Computed values

formula, system, method, result
first activated complex in the rupture of the Si–N bond of Si(NH2)2F–NHSiH3 (a cluster mimicking silicon nitride) by HF2⁻ in aqueous medium, "4 further explicit waters, etchant at 1 mol/L, associative path; at this point: Si-F forms and H transfer", ωB97M-V/SMD//B3LYP-D4, Si(central)–N(leaving) Wiberg index 0.78; IAO charge on the central Si atom 1.85 e; IAO charge on the leaving N -1.19 e; forming-bond Si–F Wiberg index 0.11
the first intermediate in the aqueous cleavage of the Si-N bond of SiF3-NHSiH3 (a cluster model of silicon nitride) by F⁻, "3 further explicit waters, etchant at 1 mol/L, associative path; at this point: adduct", ωB97M-V/SMD//B3LYP-D4, Si(central)–N(leaving) Wiberg index 0.75; IAO charge on the central Si atom 2.00 e; IAO charge on the leaving N -1.19 e
the fourth intermediate in the aqueous cleavage of the Si-N bond of Si(NH2)2(OH)-NHSiH3 (a cluster model of silicon nitride) by H2F3⁻, "3 further explicit waters, etchant at 1 mol/L, associative path; at this point: adduct", ωB97M-V/SMD//B3LYP-D4, Si(central)–N(leaving) Wiberg index 0.45; IAO charge on the central Si atom 1.85 e; IAO charge on the leaving N -0.97 e
third transition state in the aqueous cleavage of the Si-N bond of Si(NH2)3-N(SiH3)2 (a cluster model of silicon nitride) by water (helped by H2PO4⁻), "3 further explicit waters, etchant at 1 mol/L, associative path; at this point: H transfer", ωB97M-V/SMD//B3LYP-D4, Si(central)–N(leaving) Wiberg index 0.56; IAO charge on the central Si atom 1.70 e; IAO charge on the leaving N -1.21 e
fifth intermediate in the aqueous cleavage of the Si-N bond of Si(NH2)3-NH2 (a cluster model of silicon nitride) by water (helped by H2PO4⁻), "3 further explicit waters, etchant at 1 mol/L, associative path; at this point: adduct", ωB97M-V/SMD//B3LYP-D4, Si(central)–N(leaving) Wiberg index 0.62; IAO charge on the central Si atom 1.71 e; IAO charge on the leaving N -0.96 e
first transition state in the aqueous cleavage of the Si-N bond of SiH2(NH2)-NHSiH3 (a cluster model of hydrogen-rich nitride or polysilazane) by water, "3 further explicit waters, in pure water, associative path; at this point: Si-O forms", ωB97M-V/SMD//B3LYP-D4, Si(central)–N(leaving) Wiberg index 0.88; IAO charge on the central Si atom 1.24 e; IAO charge on the leaving N -1.17 e; forming-bond Si–O Wiberg index 0.09
third transition state in the aqueous cleavage of the Si-N bond of Si(NH2)3-NH2 (a cluster model of silicon nitride) by HF with H3O⁺, "3 further explicit waters, etchant at 1 mol/L, its parts already together, associative path; at this point: 2 H transfers", ωB97M-V/SMD//B3LYP-D4, Si(central)–N(leaving) Wiberg index 0.48; IAO charge on the central Si atom 1.76 e; IAO charge on the leaving N -0.77 e
second intermediate in the aqueous cleavage of the Si-N bond of Si(NH2)2(OH)-NHSiH3 (a cluster model of silicon nitride) by water (helped by ethylenediamine), "3 further explicit waters, etchant at 1 mol/L, associative path; at this point: adduct", ωB97M-V/SMD//B3LYP-D4, Si(central)–N(leaving) Wiberg index 0.74; IAO charge on the central Si atom 1.76 e; IAO charge on the leaving N -1.18 e